Calculated properties

zb-AlN supercell with Ca substituted at 12.5% of the cation positions and 4.17% of the N positions emptied to compensate, zero pressure, one Al42Ca6N46 SQS; HSE06 on r2SCAN+rVV10 geometries (remark: this method missed its lab check); calculated band gap (counting any defect levels) 1.98 eV